Task: estimate the rev-vdW-DF2 result for the Pt_{Au} defect in BaAu4Bi in F-43m, no. 216 (1 in 16) (remark: doubtful: it includes the strain energy of another functional's geometry).
Answer: substitution energy 0.32 eV

Task: estimate the r2SCAN+rVV10 result for the Cu_{Ni} defect in Mg2NiO4 in Imma, no. 74 (1 in 4).
Answer: substitution energy 1.85 eV

Task: estimate the PET-OMAD-S (machine-learned potential) result for the Hg_{Zn} defect in CaMgZn2Al2 in P-3m1, no. 164 (1 in 12).
Answer: substitution energy -0.29 eV

Task: estimate the DFT (PBEsol) result for In substituting for Zn in BaSr2Zn in C2/m (1 in 8).
Answer: substitution energy -0.64 eV

Q: What does PET-OMat-S (machine-learned potential) give for the Fe_{Ir} defect (site 1 of 2) in SrIr2P2 in P32, no. 145 (1 in 18)?
A: The substitution energy is 0.36 eV.

Q: What does HSE06 hybrid DFT give for the Se_{S} defect in a sheet of InBiS (1 in 12)?
A: The substitution energy is -0.01 eV.

Q: What does HSE06 hybrid DFT give for the Zn_{Ag} defect in CaAg2S2 in P-3m1, no. 164 (1 in 18)?
A: The substitution energy is 0.53 eV.

Q: What does HSE06 hybrid DFT give for the As_{Ge} defect (4-fold site) in Y2Pd4GaGe3 in C222, no. 21 (1 in 9)?
A: The substitution energy is -0.01 eV.

Q: What does r2SCAN-L give for the Pb_{Ta} defect in D022 tantalum trialuminide (1 in 9) (remark: doubtful: it includes the strain energy of another functional's geometry)?
A: The substitution energy is 4.74 eV.

Task: estimate the PET-MAD-S 1.6 (machine-learned potential) result for the Sb_{Se} defect (site 3 of 7) in Ta2W2SSe7 in P3m1, no. 156 (1 in 21) (remark: doubtful: it includes the strain energy of another functional's geometry).
Answer: substitution energy 1.81 eV

Q: What does DFT (PBEsol) give for N substituting for O (5-fold site) in Ba2CuWO6 in I4/mmm (1 in 24) (remark: doubtful)?
A: The substitution energy is 4.37 eV.

Q: What does r2SCAN+SOC give for the As_{N} defect (site 4 of 4) in VW4CN4 in P3m1, no. 156 (1 in 16) (remark: doubtful: it includes the strain energy of another functional's geometry)?
A: The substitution energy is 3.62 eV.

Q: What does HSE06 hybrid DFT give for the Cl_{F} defect (site 3 of 3) in SrCrF5 in C2/c, no. 15 (1 in 20)?
A: The substitution energy is 2.52 eV.

Task: estimate the SevenNet-0 (machine-learned potential) result for B substituting for Zn (site 2 of 4) in HgZn4Te5 in Cm (1 in 12).
Answer: substitution energy 2.35 eV

Q: What does DFT (PBEsol) give for the Rh_{Ir} defect in Ir2CoGa4 in R-3m, no. 166 (1 in 8)?
A: The substitution energy is -0.39 eV.

Q: What does DFT-LDA give for the Te_{Br} defect in Cs2TaBrI5 in I4mm, no. 107 (1 in 4) (remark: doubtful: it includes the strain energy of another functional's geometry)?
A: The substitution energy is 1.51 eV.